KPtGe2 in Cmcm by DFT (r2SCAN) => bulk modulus B0 64 GPa
alpha-quartz-type beryllium difluoride by r2SCAN+rVV10 => bulk modulus B0 29 GPa; vs observed: BeF2 (amorphous): bulk modulus 19 GPa (adiabatic)
Ti2CuSi4 in Cmcm by DFT (PBEsol) => bulk modulus B0 145 GPa
garnet-type CGGG by DFT (r2SCAN) => bulk modulus B0 148 GPa; vs observed: bulk modulus 165 GPa (garnet, single crystal, from measured elastic constants, Brillouin scattering)
Sc3ZnO in Pm-3m by r2SCAN+rVV10 => bulk modulus B0 111 GPa
ScRh4Cd3 in I4/mmm by DFT (r2SCAN) => bulk modulus B0 154 GPa
Li4GaGe in P6/mmm by DFT (r2SCAN) => bulk modulus B0 40 GPa
scandium monotelluride (ScTe) in Fm-3m by r2SCAN+rVV10 => bulk modulus B0 70 GPa
Sc4Zn3Al in R-3m by DFT (r2SCAN) => bulk modulus B0 82 GPa
antiperovskite La3SnC by r2SCAN+rVV10 => bulk modulus B0 67 GPa
Ga2Se5 in C2/m by r2SCAN+rVV10 => bulk modulus B0 24 GPa
Mg2Ni2Ta2O9 in P-3c1 by r2SCAN+U => bulk modulus B0 179 GPa